Within HSE, a $\mathrm{Mn_{i}}$ center in ZnSe (remark: a lower state may be missing; less sure for a partly filled d or f shell; the host's gap may be too narrow; this method missed its lab check) is found to have an ε(2+/+) − E$_v$ of 2.02 eV and an E$_c$ − ε(2+/+) of 0.40 eV.
the reaction Ni(Me-amd)2(g) + 4 AlH3(N(CH3)3)(g) → NiAl3(s) + AlH2(Me-amd)(g) + CH3NC(CH3)NCH2(g) + 4 N(CH3)3(g) + 11/2 H2(g) (Me-amd: N,N'-dimethylacetamidinate) was studied in optB88-vdW//rev-vdW-DF2 (remark: this method missed its lab check, putting depositions too far uphill), where its reaction energy from total electronic energies equals -1.17 eV, its Gibbs free energy change at 200 °C for gaseous reactants and products each at 1 bar equals -5.44 eV, its Gibbs free energy change at 300 °C for gaseous reactants and products each at 1 bar equals -6.25 eV and its Gibbs free energy change at 400 °C for gaseous reactants and products each at 1 bar equals -7.06 eV.
An In atom (bonded to 5 O and 1 H; to 6 O without the defect; 2.00 Å from the defect) at an O vacancy with one H 2.6 Å away (charge -1; as H on metal; the missing O was bonded to 3 In and 1 Ga; the metals nearest to the vacant site are In at 1.7 Å, Ga at 2.2 Å, In at 2.2 Å, Ga at 2.5 Å and Ga at 3.5 Å) in a-InGaO (In:Ga = 2:1) was studied in r²SCAN (remark: not checked against measurements; a learned potential made the glass; metals trap two of the electrons, and in HSE06 such forms are almost never as stable as charge +1; without the cell's charged background, about 0.2 eV higher per unit of positive charge; with the core hole its sign may differ), where its initial-state contribution to the In 1s binding energy shift from the average over In atoms in the defect-free film equals 0.53 eV and its initial-state In 1s core-level binding energy shift relative to the same atom in the defect-free structure equals 0.03 eV.
Within TASK on r2SCAN geometries, Pmc2₁ MgZnO$_2$ with an Hf-for-Zn substitution level of 3.12% (6.6×10²⁰ cm⁻³) (ordered alloy, neutral dopants in a periodic supercell, undoped r2SCAN lattice parameters, without SOC) (remark: not checked against measurements; one dopant per cell can't show mixed charge states) is found to have a number of itinerant carriers in the host bands per dopant of 0.00.